DFT results

When a neutral Ir-on-Si antisite (next to 6 Ir and 3 Ti) in Ti3Ir3GeSi2 [P3] (27-atom cell) is calculated with DFT (PBEsol), the density of states within about 0.4 eV of the Fermi level is 0.592 states/eV per atom.
We ran DFT (LDA) on a V$_{Ta}^{0}$ center in SnTa$_6$Ge [Pm$\bar{3}$, cubic] (32-atom supercell) (remark: doubtful) and found that its density of states within about 0.4 eV of the Fermi level is 0.858 states/eV per atom.
We ran DFT (LDA) on Hf3Zr3C4N2 [P321] and found that its density of states within about 0.4 eV of the Fermi level is 0.301 states/eV per atom.
When BaAl4 [Immm] (under -3% of biaxial strain in the (100) plane) is calculated with DFT (PBE), the density of states within about 0.4 eV of the Fermi level is 0.288 states/eV per atom.
When a V$_{C}^{0}$ center (site 3 of 5) in MoSi$_4$C$_5$ [P3m1, trigonal] (40-atom supercell) is calculated with GFN1-xTB (tight binding), the density of states within about 0.4 eV of the Fermi level is 0.336 states/eV per atom.
We ran r²SCAN+D3(BJ)+SOC on MoWTaP$_3$ [P3m1, trigonal] and found that its density of states within about 0.4 eV of the Fermi level is 0.400 states/eV per atom.
When a V$_{Co}^{0}$ center (next to 3 Co, 6 Ge and 2 Ni) in Co$_2$NiGe$_2$ [P3m1, trigonal] (30-atom supercell) is calculated with DFT (LDA), the density of states within about 0.4 eV of the Fermi level is 0.873 states/eV per atom.
We ran vdW-DF-C09 on SnIn$_3$Au$_2$ [R$\bar{3}$m, rhombohedral] and found that its density of states within about 0.4 eV of the Fermi level is 0.329 states/eV per atom.
When a Pt$_{Se}^{0}$ center (site 8 of 8) in Pt$_5$S$_2$Se$_8$ [P1, triclinic] (30-atom supercell) is calculated with GFN1-xTB (tight binding), the density of states within about 0.4 eV of the Fermi level is 0.297 states/eV per atom.
When a Si$_{Nb}^{0}$ center in NbSiC$_2$ [P6$_3$mc, hexagonal] (32-atom supercell) is calculated with SCAN, the density of states within about 0.4 eV of the Fermi level is 0.342 states/eV per atom.
We ran rev-vdW-DF2 on Se substituting for I in MoPI [P63mc] (1 in 8) and found that its density of states within about 0.4 eV of the Fermi level is 0.267 states/eV per atom.
When TaNb$_2$TiSi$_4$ [Pmm2, orthorhombic] is calculated with DFT (PBE), the density of states within about 0.4 eV of the Fermi level is 0.495 states/eV per atom.
When Ti$_4$ZrN$_5$ [I4/m, tetragonal] is calculated with DFT (PBEsol), the density of states within about 0.4 eV of the Fermi level is 0.418 states/eV per atom.
When an In$_{Zn}$ center in ZnCuO$_2$ [R3m, rhombohedral] (25% In substitution) is calculated with BLYP, the density of states within about 0.4 eV of the Fermi level is 0.480 states/eV per atom.
When tetragonal Ta$_5$Si$_3$ is calculated with rSCAN, the density of states within about 0.4 eV of the Fermi level is 0.342 states/eV per atom.
When Al$_8$AgCuNi$_2$Pt$_4$ [Imm2, orthorhombic] is calculated with DFT (PBE), the density of states within about 0.4 eV of the Fermi level is 0.294 states/eV per atom and the energy of mixing from Pt2NiCuAl4 and Pt2NiAgAl4 in the Amm2 structure is 6.510 meV/atom.